r2SCAN meta-GGA gives NbAsP (space group C2/m) (shear strain of +2.4% between the [001] and [010] directions) a strain energy of 3.280 meV per atom and a τ of 2.552 GPa.
SCAN+rVV10 gives BiSb3Se6 (space group Pm) an energy relative to the composition-weighted average of Bi2Se3 and Sb2Se3 in their R-3m forms of 0.876 meV per atom.
DFT (PBEsol) predicts that Cd2HgZn3S6 (space group P3m1) (+1% (10-10) biaxial strain) has a volume of 22 Å³/atom.
DFT (PBEsol) predicts that Ti5ZnAl4 (space group P4/mmm) has an elastic constant C33 of 167.0 GPa, an elastic constant C44 of 115.9 GPa, a ν (Hill average) of 0.276, a v_L (polycrystal) of 6.838 km/s, a v_t (polycrystal) of 3.805 km/s and a θ_D from elastic constants of 505.1 K.
GW (G0W0@HSE06) predicts that defect zincblende Si3P4 has a calculated smallest valence-to-conduction band gap at the same k-point of 1.309 eV.
optB88-vdW predicts that W2B (space group I4/mcm) has a density of electronic states g(E) within roughly 0.2 eV on either side of the Fermi level of 0.585 states/eV per atom.
WC gives Cs2RbGaF6 (space group C2/m) a conduction-band effective mass of 0.45 m0.
DFT (PBEsol) predicts that Sc2HfPt2 (space group P-3m1) has a lowest zone-center optical phonon frequency (negative if imaginary) of 94.01 cm-1, a basal-plane resistivity due to electron-phonon scattering at room temperature of 28.31 μΩ·cm, an e-ph resistivity at room temperature (I ∥ c) of 49.10 μΩ·cm, an electron-phonon coupling strength λ of 0.345 and an electron mean free path λ (300 K) of 6.041 nm.
r2SCAN meta-GGA gives HfNbAg (space group P4/nmm) a ρ_0λ along c of 18.77 10⁻¹⁶ Ω m².
LAK gives A15 Zr3Sn a density of electronic states g(E) within roughly 0.2 eV on either side of the Fermi level of 1.334 states/eV per atom.
HSE06 hybrid DFT predicts that HfZr2NbN4 (space group Pmmm) has a calculated band gap of 0.0 eV.
r²SCAN+SOC gives Ga4PAs2Sb (space group R3m) a volume of 24 Å³/atom.
HSE06 hybrid DFT predicts that InVO4-V has a calculated smallest valence-to-conduction band gap at the same k-point of 3.039 eV.
DFT-LDA gives Mg2SnPbS2Se2 (space group Cm) (remark: doubtful: it includes the strain energy of another functional's geometry) an energy relative to the composition-weighted average of MgPbSSe and MgSnSSe in their C2/m forms of 1.876 meV per atom.
r2SCAN meta-GGA predicts that ZnSc2SeS3 (space group Cm) has a lowest zone-center optical phonon frequency (negative if imaginary) of 79.41 cm-1, a mean electronic dielectric constant ε_∞ of 5.144 and a static refractive index n(0) averaged over directions of 2.268.
DFT-LDA gives W2MnRu (space group Fm-3m) a volume of 14 Å³/atom.
evGW@r²SCAN predicts that Rb4SSe (space group P4/mmm) has a calculated smallest valence-to-conduction band gap at the same k-point of 4.174 eV.
DFT (PBEsol) gives CsZnSb (space group P-6m2) a conduction-band effective mass of 0.05 m0.
DFT (PBEsol) gives W3Cr (space group Pm-3n) (remark: without LO-TO splitting) a highest optical phonon frequency at Γ of 289 cm-1.
rVV10 predicts that Na3Sr3AsSb2 (space group P-62m) has a K_0 of 32 GPa.
PET-OMat-S (machine-learned potential) gives hcp Ag (shear strain of +4.5% between the [0001] and [11-20] directions) a lowest zone-center optical phonon frequency (negative if imaginary) of 62.36 cm-1.
TASK gives TeAsI (space group P63mc) a conduction-band effective mass of 0.33 m0.
OFR2 gives Al3BN2P2 (space group P-4m2) (remark: doubtful) a hole effective mass (harmonic mean over directions) of 0.458 m0.
MACE-MPA-0 (machine-learned potential) predicts that NaNiCl3 (space group R-3) has an enthalpy of formation of -1.1 eV atom⁻¹.